Simulation summary

Compound  Symmetry  System  Method  Bulk modulus B0 [GPa]  measured
Al4PN3  R3m  -  PBEsol  148  -
BeWO4  F-43m  -  PET-OMat-S+D3(BJ) (machine-learned potential)  84  -
LuZnSn  F-43m  -  PBEsol  68  -
MgO  -  -  PBEsol  161  bulk modulus 160 GPa (periclase, isothermal)
hexagonal LiIO3  -  -  PBEsol  39  bulk modulus 33.5 GPa
AgMo3  P4/mmm  -  PBEsol  209  -
MoGeSi  P4/nmm  -  r²SCAN  193  -
B4PN3  P-43m  -  PET-OMat-S (machine-learned potential)  281  -
BaAlGeH  P3m1  +1% biaxial strain in the (0001) plane  PBEsol  47  -
NiAs-type NiTe  -  -  r²SCAN  106  bulk modulus 103 GPa
Al4PAs3  R3m  -  PBEsol  76  -
K2Te  Fm-3m  -  PBEsol  14  -